SevenNet-0 (machine-learned potential) gives a substitutional Li impurity at the Zn site in Ru2ZnAl3 (P4/mmm) (1 out of 4) an energy of substitution of -0.3 eV.
WC predicts that a neutral vacancy on the Ba sublattice (next to 2 Al and 10 Ga) in Ba2Ga3Al (Fmmm) (24-atom cell, μi = μi(pure element)) (remark: doubtful: it includes the strain energy of another functional's geometry) has an E_f of 3.4 eV.
r2SCAN gives Ga5P2As3 (Imm2) a formation enthalpy of -0.5 eV/atom.
PET-OMAD-S (machine-learned potential) gives La8Ag2Al (C2/m) a compression modulus of 38 GPa.